{"compound": "paramontroseite vanadium dioxide", "space_group": "Pnma", "method": "PBEsol+DMFT", "largest lasting moment of a d shell in the paramagnet [μB]": 0.709, "largest instantaneous moment of a d shell [μB]": 1.587}
{"compound": "Mn3Ga2Al2", "system": "(100) film, about 8 Å thick (on the ordered crystal's own axes), with In for the outermost Al", "method": "PBEsol+DMFT", "largest lasting moment of a d shell in the paramagnet [μB]": 3.158, "largest instantaneous moment of a d shell [μB]": 3.373}
{"compound": "triclinic HFeO2", "space_group": "P1", "system": "neutral O vacancy (site 3 of 4), 32-site supercell", "method": "PBEsol+DMFT", "largest lasting moment of a d shell in the paramagnet [μB]": 4.717, "largest instantaneous moment of a d shell [μB]": 4.743}
{"compound": "monoclinic sodium hexafluoroferrate", "system": "substitutional Zn on the Fe site, 1 in every 4 substituted", "method": "PBEsol+DMFT", "largest lasting moment of a d shell in the paramagnet [μB]": 4.778, "largest instantaneous moment of a d shell [μB]": 4.798}
{"compound": "orthorhombic FeY4Ge8", "space_group": "Pmm2", "system": "substitutional Si on the Ge site (site 1 of 8), 1 in every 16 substituted", "method": "PBEsol+DMFT", "remark": "doubtful: the cells may differ in a second way, such as a distortion that only some of them made, so their differences needn't come from the stated change", "largest lasting moment of a d shell in the paramagnet [μB]": 0.862, "largest instantaneous moment of a d shell [μB]": 1.865}
{"compound": "antiperovskite tetracobalt nitride", "system": "substitutional Fe on the Co site (12-fold site), 1 in every 32 substituted", "method": "PBEsol+DMFT", "largest lasting moment of a d shell in the paramagnet [μB]": 2.870, "largest instantaneous moment of a d shell [μB]": 2.998}
{"compound": "tetragonal Co2SmSi2", "space_group": "I4/mmm", "system": "(101) surface plane, thickness t = 3.6 Å", "method": "PBEsol+DMFT", "largest lasting moment of a d shell in the paramagnet [μB]": 0.155, "largest instantaneous moment of a d shell [μB]": 1.383, "mass enhancement of the quasiparticles": 1.223}
{"compound": "monoclinic NiPd3Se8", "space_group": "C2/m", "method": "PBEsol+DMFT", "largest lasting moment of a d shell in the paramagnet [μB]": 0.105, "largest instantaneous moment of a d shell [μB]": 1.087, "mass enhancement of the quasiparticles": 1.082}
{"compound": "orthorhombic In6TiSc5", "space_group": "Immm", "method": "PBEsol+DMFT", "largest lasting moment of a d shell in the paramagnet [μB]": 1.236, "largest instantaneous moment of a d shell [μB]": 1.924}
{"compound": "tetragonal VCo2Si2", "space_group": "I4/mmm", "method": "PBEsol+DMFT", "largest lasting moment of a d shell in the paramagnet [μB]": 0.747, "largest instantaneous moment of a d shell [μB]": 2.086, "mass enhancement of the quasiparticles": 1.619}
{"compound": "rhombohedral Al4CoIr2", "space_group": "R-3m", "system": "neutral Al vacancy (11-fold site), 28-site supercell", "method": "PBEsol+DMFT", "largest lasting moment of a d shell in the paramagnet [μB]": 0.431, "largest instantaneous moment of a d shell [μB]": 1.425}
{"compound": "NiV2O6", "space_group": "C2/c", "method": "PBEsol+DMFT", "largest lasting moment of a d shell in the paramagnet [μB]": 1.843, "largest instantaneous moment of a d shell [μB]": 1.892}
{"compound": "monoclinic Ni2Co3Ru2", "space_group": "Cm", "system": "(010) surface plane, thickness t = 3.6 Å", "method": "PBEsol+DMFT", "largest lasting moment of a d shell in the paramagnet [μB]": 1.004, "largest instantaneous moment of a d shell [μB]": 1.692, "mass enhancement of the quasiparticles": 2.254}
{"compound": "Mn2GeSe4", "space_group": "I-42m", "method": "PBEsol+DMFT", "remark": "not the ground state", "largest lasting moment of a d shell in the paramagnet [μB]": 4.797, "largest instantaneous moment of a d shell [μB]": 4.818}
{"compound": "hexagonal SnFe3", "space_group": "P6_3/mmc", "system": "substitutional Cr on the Sn site, 1 in every 6 substituted", "method": "PBEsol+DMFT", "largest lasting moment of a d shell in the paramagnet [μB]": 1.628, "largest instantaneous moment of a d shell [μB]": 2.525}
{"compound": "monoclinic Li3SbNi2O6", "space_group": "C2/m", "method": "PBEsol+DMFT", "largest lasting moment of a d shell in the paramagnet [μB]": 1.880, "largest instantaneous moment of a d shell [μB]": 1.911}
{"compound": "Ru2As3P", "space_group": "Pm", "method": "PBEsol+DMFT", "largest lasting moment of a d shell in the paramagnet [μB]": 0.041, "largest instantaneous moment of a d shell [μB]": 1.398}
{"compound": "tetragonal AlNb14Ti", "space_group": "P4/mmm", "method": "PBEsol+DMFT", "largest lasting moment of a d shell in the paramagnet [μB]": 0.216, "largest instantaneous moment of a d shell [μB]": 1.754}
{"compound": "rhombohedral VSb3Se8", "space_group": "R-3m", "method": "PBEsol+DMFT", "largest lasting moment of a d shell in the paramagnet [μB]": 1.716, "largest instantaneous moment of a d shell [μB]": 2.348}
{"compound": "HfRhNi2", "space_group": "P4/mmm", "method": "PBEsol+DMFT", "largest lasting moment of a d shell in the paramagnet [μB]": 0.158, "largest instantaneous moment of a d shell [μB]": 1.189}
{"compound": "inverse Heusler CoMn2Ge", "system": "substitutional Pb on the Co site, 1 in every 8 substituted", "method": "PBEsol+DMFT", "largest lasting moment of a d shell in the paramagnet [μB]": 2.919, "largest instantaneous moment of a d shell [μB]": 3.208}
{"compound": "cubic Ir3Fe", "space_group": "Pm-3m", "system": "substitutional Mo on the Fe site, 1 in every 8 substituted", "method": "PBEsol+DMFT", "largest lasting moment of a d shell in the paramagnet [μB]": 1.656, "largest instantaneous moment of a d shell [μB]": 2.355}
{"compound": "rhombohedral Ni2SrTeO6", "space_group": "R3", "system": "neutral Ni vacancy (site 2 of 2), 40-site supercell", "method": "PBEsol+DMFT", "largest lasting moment of a d shell in the paramagnet [μB]": 1.853, "largest instantaneous moment of a d shell [μB]": 1.902}
{"compound": "Ta2Mn3Ge", "space_group": "R-3m", "system": "Mo substituting for Ta, 1 in 8", "method": "PBEsol+DMFT", "largest lasting moment of a d shell in the paramagnet [μB]": 1.236, "largest instantaneous moment of a d shell [μB]": 2.307}
{"compound": "orthorhombic Ti5C4O", "space_group": "Immm", "method": "PBEsol+DMFT", "largest lasting moment of a d shell in the paramagnet [μB]": 0.041, "largest instantaneous moment of a d shell [μB]": 1.508, "mass enhancement of the quasiparticles": 1.113}
{"compound": "tetragonal Sn3AgNi12", "space_group": "P4/mmm", "system": "substitutional Co on the Ni site (site 1 of 5), x_Co = 8.33%", "method": "PBEsol+DMFT", "largest lasting moment of a d shell in the paramagnet [μB]": 1.631, "largest instantaneous moment of a d shell [μB]": 1.862}
{"compound": "hexagonal Co6MgSbAs3", "space_group": "P-6m2", "system": "neutral Co vacancy (4-fold site), 33-site supercell", "method": "PBEsol+DMFT", "largest lasting moment of a d shell in the paramagnet [μB]": 0.346, "largest instantaneous moment of a d shell [μB]": 1.456}
{"compound": "hexagonal Al3NiIr2Y3", "space_group": "P-62m", "method": "PBEsol+DMFT", "largest lasting moment of a d shell in the paramagnet [μB]": 0.040, "largest instantaneous moment of a d shell [μB]": 0.998, "mass enhancement of the quasiparticles": 1.026}
{"compound": "ScCo", "space_group": "Pm-3m", "system": "Hf substituting for Sc, 1 in 16", "method": "PBEsol+DMFT", "largest lasting moment of a d shell in the paramagnet [μB]": 0.208, "largest instantaneous moment of a d shell [μB]": 1.365}
{"compound": "MnTe2", "space_group": "P-3m1", "method": "PBEsol+DMFT", "largest lasting moment of a d shell in the paramagnet [μB]": 3.342, "largest instantaneous moment of a d shell [μB]": 3.533}
{"compound": "orthorhombic Ni5PtPd2", "space_group": "Cmmm", "method": "PBEsol+DMFT", "largest lasting moment of a d shell in the paramagnet [μB]": 0.462, "largest instantaneous moment of a d shell [μB]": 1.054, "mass enhancement of the quasiparticles": 2.276}
{"compound": "tetragonal NiPd3PtFe5", "space_group": "P4mm", "system": "(110) surface plane, thickness t = 3.7 Å", "method": "PBEsol+DMFT", "largest lasting moment of a d shell in the paramagnet [μB]": 2.950, "largest instantaneous moment of a d shell [μB]": 3.047}